{"compound": "Zn2PdIrS5", "space_group": "P1", "method": "r2SCAN+rVV10", "density [g cm⁻³]": 6.00, "energy relative to the most stable decomposition products [meV per atom]": 77, "cohesion energy [eV atom⁻¹]": 4.06, "DOS at the Fermi level [per eV per atom]": 0.05}
{"compound": "Bi2CuCoO6", "space_group": "P21/m", "method": "r2SCAN+U+rVV10", "density [g cm⁻³]": 8.04, "energy relative to the most stable decomposition products [meV per atom]": 39}
{"compound": "Co2Ni3In", "space_group": "P21/m, No. 11", "method": "r2SCAN meta-GGA", "density [g cm⁻³]": 9.36, "energy relative to the most stable decomposition products [meV per atom]": 147, "cohesion energy [eV atom⁻¹]": 4.25, "DOS at the Fermi level [per eV per atom]": 0.87}
{"compound": "Ag2TiSnO6", "space_group": "P2", "method": "r2SCAN+rVV10", "density [g cm⁻³]": 6.43, "energy relative to the most stable decomposition products [meV per atom]": 26, "cohesion energy [eV atom⁻¹]": 4.83, "DOS at the Fermi level [per eV per atom]": 0.21}